Crystal  Case  Theory  Remark  Result
NH2NH adsorbed on NH-precovered Mo(110) with 12.5 NH per nm²  1.12 nm² surface supercell  r2SCAN+rVV10//rev-vdW-DF2  the same calculation in rev-vdW-DF2 missed its lab check on clean surfaces  E_form using NH3 gas and H2 gas as references 1.12 eV; ΔE_ads relative to the clean surface (positive = weaker adsorption) 1.47 eV
single N-for-O substitution in a low-density model of amorphous InGaZnO4 at 5.53 g/cm³  O site, original bond lengths Zn–O 1.82 Å, Ga–O 1.90 Å, In–O 2.21 and 2.49 Å, EF at the CBM, referenced to ½N2 and ½O2  HSE  a learned potential made the glass; not checked against measurements, and a related check on crystals missed; one site in one model  E_f (q = +1) 6.47 eV; E_f (q = -1) 3.49 eV
flake-C13 adsorbed on Ir(211)  flake-C13: three fused rings of six bare carbon atoms, around one that they share  RPBE//rev-vdW-DF2  the same calculation in rev-vdW-DF2 missed its lab check  E_form using CH4 gas and H2 gas as references 24.57 eV
CH3C(O)2CHC(CH)O adsorbed on Ru(10-11)  -  rev-vdW-DF2  this method missed its lab check  reaction energy to form it from the gases CH4, H2O and H2 4.17 eV